Computed values

In2BSb3 (I-4m2), (100) surface, 4.2 Å film
functional: HSEsol
calculated E$_g$ (direct): 0.600 eV